Simulation summary

Formula, Symmetry, Case, Method, Remark, ²⁷Al principal hyperfine constant Aii (smallest in magnitude) [MHz], Principal ²⁷Al hyperfine coupling of second-largest magnitude [MHz], Largest-magnitude principal component of A(²⁷Al) [MHz]
wurtzite AlN, P63mc, "Ga on Al's site next to a vacancy of N, charge 0, spin 1/2, about C1 symmetry, nucleus: Al with 3 N at 1.87 to 1.90 Å, 3.13 Å from the atom with the most spin", DFT-HSE06, the isotropic part lacks core polarization, 120, 121, 157